Computed values

trigonal Ag2Au7 [P-31m, no. 162] was studied in EAM (force field), where its volume equals 16.9 Å³ per atom.

tetragonal Al3PAs2 [I-4m2, no. 119] was studied in GW (G0W0@PBEsol), where its computed band gap equals 1.89 eV.